First-principles data

- polonium tetraiodide (PoI4) (P-1, triclinic), sulfur dopant on an iodine site (2-fold site), 1 in 24: HSE06+D3(BJ) (remark: doubtful) computed width of the largest electronic gap close to EF 1.345 eV
- Rb2HfClBr5 (I4mm, tetragonal), neutral bromine-on-chlorine antisite, 36-atom cell: optB86b-vdW computed width of the largest electronic gap close to EF 3.125 eV, computed E_LUMO − E_HOMO 3.125 eV
- GaSe2, I substituting for Se (2-fold site) in a sheet, 1 in 48: vdW-DF computed width of the largest electronic gap close to EF 0.770 eV, computed E_LUMO − E_HOMO 0.267 eV
- Zr2TiGeO8 (P1), neutral Ge-on-Zr antisite (site 1 of 2), 36-atom cell: AM05 computed width of the largest electronic gap close to EF 2.835 eV, computed E_LUMO − E_HOMO 2.835 eV
- Na2CdSnBr6 (R3): PBE0 computed width of the largest electronic gap close to EF 3.672 eV, computed E_LUMO − E_HOMO 3.672 eV
- WMoSSe3, two-dimensional (2D) nanosheet: HISS computed width of the largest electronic gap close to EF 2.208 eV, computed E_LUMO − E_HOMO 2.208 eV
- SnSi2Ge3 (Cc, monoclinic): DFT-HSE06 computed width of the largest electronic gap close to EF 0.928 eV, computed E_LUMO − E_HOMO 0.928 eV
- Sr2CdAs2 (Cmc21, orthorhombic): PBE0 computed width of the largest electronic gap close to EF 1.790 eV, computed E_LUMO − E_HOMO 1.790 eV